DFT results

am-Ga₂O₃, O atom (bonded to 3 Ga; 2.55 Å from the defect) at an O vacancy holding one H (charge -1; as H on metal; the missing O was bonded to 3 Ga; nearest metals Ga at 1.8 Å, Ga at 1.9 Å, Ga at 2.4 Å, Ga at 3.3 Å and Ga at 3.6 Å)
functional: DFT (r2SCAN)
remark: not checked against measurements; a learned potential made the glass; metals trap two of the electrons, and in HSE06 such forms are almost never as stable as charge +1; without the cell's charged background, about 0.2 eV higher per unit of positive charge; with the core hole its sign may differ
ΔE_B(O 1s, initial state) with respect to the pristine-film O average: 0.42 eV
O 1s BE shift (initial state only, same atom, defective minus pristine): 0.16 eV

reaction Rh(acac)(cod)* → Rh(acac)* + cod* on Rh(111) precovered with 2.5 CH3 per nm², 1.57 nm² cell, acac: acetylacetonate, cod: 1,5-cyclooctadiene
functional: RPBE//rev-vdW-DF2
remark: the layer rearranges into a higher form than its reference, and a lower one may exist; the search may have missed a lower arrangement of the layer; DFT didn't follow the whole path; the reactant is unbound in this method, so this means little
transition-state energy relative to the adsorbed reactant: 1.94 eV

gas-phase dissociative electron attachment e⁻ + AcOMe → CH3OCO + CH3⁻, parent molecule: methyl acetate
functional: PBE0-D3(BJ)//ωB97X-D3(BJ)
remark: not checked against measurements
0 K thermochemical threshold energy: 4.03 eV

Cl substituting for Ni at the coincidence interface of NiAl(110) with Ta-terminated WC-type TaN(0001), interfacial solute density of one atom per 1.51 nm², 13:20 surface cells in coincidence at 16.1°, TaN side strained by 1.5% and -0.6%
functional: DFT (r2SCAN)
remark: not checked against measurements; an idealized interface, with no sites tried inside the TaN
energy of the solute at its most stable segregation site minus that on a substitutional site in bulk NiAl: -1.56 eV

amorphous SiOCN network in which 11% of the atoms are hydrogen (simulation cell Si₄₀O₄₀N₁₈C₁₀H₁₄), one Xe atom, at one cell's bottleneck, in a ring of 9 Si, 2 C, 4 N and 3 O atoms, centred 1.67 Å from the nearest atom of the undisturbed glass, closest contact Xe to H 2.48 Å, at the transition state
functional: r2SCAN+rVV10
remark: the glass is a bond-switching model
net charge on the Xe atom by Bader partitioning: 0.07 e
largest single-atom displacement of the glass network: 1.80 angstrom
ΔE_strain of the amorphous host: 1.25 eV

amorphous In-Ga-Zn oxide (In:Ga:Zn = 4:2:3), Ga atom (bonded to 5 O; 2.95 Å from the defect) at an O vacancy holding two H (charge 0; as two H on metals; the missing O was bonded to 3 In and 1 Zn; nearest metals Zn at 2.1 Å, In at 2.2 Å, In at 2.3 Å, In at 2.5 Å and Zn at 3.1 Å)
functional: DFT (r2SCAN)
remark: such values missed their lab check; a learned potential made the glass
⁷¹Ga C_Q: 13.1 MHz
quadrupolar asymmetry parameter η_Q: 0.28

*SiIN(C(CH₃)(NCH₃))(CH₃) → *Me-amd + *SiI on NiSi₂(111) (Si-term.), Me-amd: N,N'-dimethylacetamidinate
functional: optB88-vdW//rev-vdW-DF2
remark: not checked against measurements
reaction energy with each species adsorbed separately: 0.00 eV

bare Cu(111), Ge atom (in F3Ge; bonded to 3 F, and to Cu of the surface) of reacted GeF4 (split into F3Ge (on Cu) and F (on Cu)), coverage 1.14 per nm²
functional: r2SCAN on r2SCAN+rVV10 geometries
remark: other products may be lower
Bader charge on Ge in the ground state: 1.67 e
Ge Bader charge (core-hole state, incl. hole charge): 1.87 e
Bader electrons gained by the adsorbate upon core-hole creation (overestimates the charge transfer): 0.70

c-In₂O₃, complex formed by a carbon dopant on an oxygen site and a carbon dopant on an oxygen site, charge +2, atom: In with 4 O at 2.10 to 2.15 Å and 2 C at 2.27 Å, 2.3 Å from the defect
functional: DFT (r2SCAN)
ground-state Bader charge of In: 1.79 e
change in In Bader charge relative to the perfect crystal: -0.14 e

gaseous Ru(Me-amd)2(CO), name: carbonylbis(N,N'-dimethylacetamidinato)ruthenium
functional: PBE0-D3(BJ)//ωB97X-D3(BJ)
remark: not checked against measurements
ionisation energy (vertical): 6.39 eV
adiabatic ionisation potential (AIP): 6.23 eV
adiabatic electron affinity (rearranged anion): 0.79 eV
VDE (rearranged anion): 2.02 eV

non-crystalline HfO₂ with 6.7 surface OH groups per square nanometer, butylamine adsorbed, lateral cell area 1.19 nm², under 10 Pa of gas
functional: transition-state theory on rev-vdW-DF2//r2SCAN+rVV10
remark: not checked against measurements; one patch of a glass that a learned potential made
log10 of the equilibrium fractional coverage by the intact molecule at 250 °C, ignoring reactions: -2.5

slab of Si(111) in which every first-layer atom is bonded to one OH, etch step (*Si)3Si(OH) + HBr(g) → (*Si)3SiBr + H2O(g) (HBr replacing OH), 1.15 nm² surface cell
functional: r2SCAN+rVV10
remark: the saddle covers only a later part of the step
Si-Br distance at the transition state (a bond that the reaction forms): 2.82 Å
O-H distance at the transition state (a bond that the reaction forms): 0.99 Å
scissile Br–H bond length in the transition structure: 3.09 angstrom
scissile Si–O bond length in the transition structure: 1.92 angstrom

adsorbate-free Ru(0001) surface, ordered monolayer of the alcohol C8H18O (R-OH → RO* + ½ H2, R = octyl), grafting density 3.97 molecules/nm², 1 per simulation cell
functional: r2SCAN+rVV10 on rev-vdW-DF2 geometries
remark: this kind of calculation missed its lab check; such changes were mostly too negative
work function difference (coated minus uncoated): -1.89 eV

Sr₃Li₄Sb₄ (#71), r2SCAN-relaxed structure, a < b < c
functional: HSE06 + Boltzmann transport with a constant mean free path
remark: the same calculation in r2SCAN missed its lab check; without dispersion, so weakly bound layers or chains may lie too far apart; its Fermi surface is small, so slight doping could change this greatly; so anisotropic that a polycrystal's value can lie far from the mean
Hall carrier concentration n_H at 295 K (from the magnitude of the mean R_H): 0.185 ×10²² cm⁻³
μ_H(295 K) per nm of mean free path: 0.919 cm²/Vs

OH-terminated α-cristobalite SiO₂(101) with 4.9 single Si-OH groups per nm², band of the O-H stretch of OH bonded to Si (one mode per cell) at the reacting site after the step O-H* + SiMe3Cl → O-SiMe2Cl* + CH4, cell area 1.6 nm²
functional: DFT (PBEsol)
remark: not checked against measurements; the product may have lower forms
surface-normal component of the infrared intensity per cell: 9.5 km/mol

NH₂/NH-terminated amorphous Si₃N₄ (4.3 NH₂/nm², 4.3 NH/nm²), reaction N-H* + HfCl4 → N-HfCl3* + HCl, lateral cell area 1.16 nm², under 10 Pa of gas
functional: transition-state theory on HSE06-D3(BJ)//r2SCAN+rVV10
remark: r2SCAN+rVV10 missed its lab check on sticking probabilities; its edge-sharing tetrahedra may be unusually reactive; one patch of a glass that a learned potential made; the slab has a lower form
log10 of the net rate per site in s⁻¹ at 150 °C, ignoring competing reactions: 1.6
log10 of the net rate per site in s⁻¹ at 250 °C, ignoring competing reactions: 3.9
log10 of the net rate per site in s⁻¹ at 350 °C, ignoring competing reactions: 4.1
log10 of the net rate per site in s⁻¹ at 450 °C, ignoring competing reactions: 4.0

the gas-phase reaction GeMe3(NHiPr) → GeMe3 + NHiPr
functional: PBE0-D3(BJ)
remark: not checked against measurements
enthalpy of bond dissociation at 298 K: 330.4 kJ/mol
reaction entropy ΔS_r (298 K, 1 bar): 189 J/(mol K)

reaction Al(dmap)Cl2* → AlCl2* + dmap* on Al/Ni-terminated NiAl(110), dmap: 1-dimethylamino-2-propoxide
functional: rev-vdW-DF2
remark: this method missed its lab check; an adsorbate has partly split; DFT didn't follow the whole path
transition-state energy relative to the adsorbed reactant: 1.25 eV

gaseous MoO2Cl2(SMe2), name: dichloro(dimethyl sulfide)dioxomolybdenum
functional: ωB97M-V without VV10//ωB97X-D3(BJ)
μ_tot: 5.80 D

clean TiN(100) surface, reaction [C4H7O]* + MoF6 → F* + [C4H7O]MoF5* at a full inhibitor layer of butanal (bound by butanal → C4H7O* + ½ H2; 5.6 per nm²), less one molecule per cell,, 1.78 nm² supercell
functional: rev-vdW-DF2//r2SCAN+rVV10
remark: not checked against measurements
adsorbed-product state energy with respect to the isolated reactants: -1.63 eV

RuLuB₂ (#62), structure optimized with r2SCAN, axes chosen so that c > a > b
functional: LAK + Boltzmann transport with a constant relaxation time
remark: the same calculation in r2SCAN missed its lab check on Hall coefficients for a constant mean free path
initial slope dρ_H/dB of the ordinary Hall resistivity for B ∥ a at 295 K (negative if electron-like): 2.83 ×10⁻¹⁰ m³/C
ordinary low-field Hall coefficient R_H for B ∥ b at 295 K (negative for electrons): 4.62 ×10⁻¹⁰ m³/C
low-field ordinary Hall coefficient R_H at 295 K for B ∥ c: 5.06 ×10⁻¹⁰ m³/C
ordinary ⟨R_H⟩ (295 K, B → 0, orientation average): 4.17 ×10⁻¹⁰ m³/C

GeH₄ on the fully Si–OH terminated 4H-SiC(0001) surface, adsorbed as the whole molecule, 1.02 per square nanometre
functional: HSE06-D3//r2SCAN+rVV10
remark: not checked against measurements; an idealized termination
energy of adsorption, negative when adsorption is favorable: -0.24 eV

CH₃COOH + Ge(OH)₃(OSiH₃) = Ge(OH)₃(OC(O)(CH₃)) + SiH₃(OH) (aqueous, forward reaction), 1 M undissociated species in pure water, implicit solvent only
functional: PBE0-D3(BJ)/SMD//B3LYP-D4
remark: checked against only a few measurements
free-energy change ΔG from reactants to products at 25 °C: 13.7 kJ/mol

La/F co-substituted polar orthorhombic Hf₀.₅Zr₀.₅O₂, La at 6.25% of the cation sublattice and F at 3.12% of the anion sublattice, zero stress, single Hf₁₅Zr₁₅La₂O₆₂F₂ SQS, single domain, axis 1 ∥ long axis, axis 3 ∥ P (fluorite reference)
functional: DFT (r2SCAN)
remark: not checked against measurements
stiffness coefficient C11: 322 GPa
stiffness coefficient C22: 377 GPa
stiffness coefficient C33: 374 GPa
stiffness coefficient C23: 130 GPa
stiffness coefficient C13: 100 GPa
stiffness coefficient C12: 130 GPa